compound; symmetry; system; theory; remark; defect formation enthalpy ΔHf [eV]
YZrCl2; -; neutral Y-on-Zr antisite in a sheet, 36-atom cell, from the pure elements; PBE; -; -0.51
Ca3Cu2O4Cl2; I4/mmm; F_i[0] defect, 44-atom supercell, referenced to the pure elements; r²SCAN; -; -1.70
HfTiSi4; Amm2; V_Si[0] defect (site 3 of 4), 30-atom supercell, referenced to the pure elements; PBE; doubtful: it includes the strain energy of another functional's geometry; 1.30
TiSTe; -; neutral Ti vacancy in a sheet, under +3% of biaxial strain in its plane, 36-atom cell, from the pure elements; r²SCAN+D3(BJ)-ATM; doubtful: it includes the strain energy of another functional's geometry; 4.31
HfTa3C4; R-3m; neutral N interstitial, under +3% of biaxial strain in the (111) plane, 32-atom cell, from the pure elements; r²SCAN; doubtful: it includes the strain energy of another functional's geometry; 2.20
MgZn3O4; Pm-3m; F_i[0] defect, 32-atom supercell, referenced to the pure elements; SevenNet-0 (machine-learned potential); -; 0.80
WGeSi; I4mm; Ge_Si[0] defect, 27-atom supercell, referenced to the pure elements; PET-OMat-S (machine-learned potential); -; 0.56
kesterite Cu2ZnSnS4; -; Sn_i[0] defect, 32-atom supercell, referenced to the pure elements; PBEsol; -; 2.35
Cd4SSeTe2; P3m1; neutral Te vacancy (site 1 of 2), 32-atom cell, from the pure elements; PBE; -; 2.30
CuO; P42/mmc; neutral O vacancy, 32-atom cell, Cu-rich; PET-MAD-S 1.6 (machine-learned potential); -; 0.83
Zr4CuHg; P4/mmm; Cu_Hg[0] defect, 24-atom supercell, referenced to the pure elements; PBE; -; 0.41
CdBe4S3Se2; Cm; neutral O interstitial, 30-atom cell, from the pure elements; PBEsol; -; -0.97
Bi2O2S; I4/mmm; S_Bi[0] defect, 25-atom supercell, referenced to the pure elements; r²SCAN; doubtful: it includes the strain energy of another functional's geometry; 3.44
Ga4N3P; P3m1; V_N[0] defect (site 2 of 3), 32-atom supercell, referenced to the pure elements; PET-OMat-S (machine-learned potential); -; 2.95
Mo2SSe3; P3m1; Mo_i[0] defect, 24-atom supercell, referenced to the pure elements; PBE+D3(BJ); -; 2.95
NaLiTaNbO6; R3; V_Li[0] defect, 40-atom supercell, referenced to the pure elements; SevenNet-l3i5 (machine-learned potential); -; 4.57
m-HfO2; -; V_O[0] defect (4-fold site), 24-atom supercell, Hf-rich conditions; PET-MAD-S 1.6 (machine-learned potential); -; 1.58
K; Fm-3m; neutral O interstitial, 27-atom cell, from the pure elements; PBEsol; -; -3.20
Mg2Hg; Pnma; Hg_i[0] defect, 24-atom supercell, Mg-rich conditions; PET-OMat-S (machine-learned potential); -; 1.92
HfTaAlC; P-3m1; neutral C vacancy (next to 6 Ta), 32-atom cell, from the pure elements; PBE; -; 2.92
InGa3Al2N6; P3m1; N_i[0] defect, 36-atom supercell, referenced to the pure elements; PBE; -; 3.86
MgZnO2; Cm; V_O[0] defect (site 5 of 6), 24-atom supercell, referenced to the pure elements; LDA; -; 5.10
ScGa2AlN4; P-42m; Al_Sc[0] defect, 32-atom supercell, referenced to the pure elements; PET-OMat-S (machine-learned potential); -; -0.03
Si2N2O; Cmc2_1; V_N[0] defect, 40-atom supercell, referenced to the pure elements; PBEsol; doubtful: it includes the strain energy of another functional's geometry; 5.53
Mg14ZnAl; Amm2; V_Mg[0] defect (site 3 of 7), 32-atom supercell, referenced to the pure elements; PBEsol; doubtful: it includes the strain energy of another functional's geometry; 0.88
Mg3Zn5O8; Cm; neutral Mg-on-Zn antisite (site 1 of 4), 32-atom cell, from the pure elements; PBEsol; doubtful: it includes the strain energy of another functional's geometry; -2.25
TiAs; P63/mmc; neutral As vacancy (site 2 of 2), 32-atom cell, As-rich; r²SCAN; doubtful: it includes the strain energy of another functional's geometry; 3.68
Nb2CN; P-3m1; neutral N vacancy, under +2% of biaxial strain in the (0001) plane, 36-atom cell, from the pure elements; PBEsol; -; 2.12
half-Heusler LuPtBi; -; V_Lu[0] defect, 24-atom supercell, referenced to the pure elements; PBE; doubtful: it includes the strain energy of another functional's geometry; 3.29
fergusonite YNbO4; C2/c; neutral O vacancy (3-fold site), 24-atom cell, from the pure elements; PBEsol; -; 6.20
wurtzite AlAs; P63mc; neutral As interstitial, 48-atom cell, As-rich; PBE+D3(BJ); doubtful: it includes the strain energy of another functional's geometry; 2.49
Ge2SiN4; Cc; Ge_Si[0] defect, 28-atom supercell, referenced to the pure elements; PBE; -; 2.22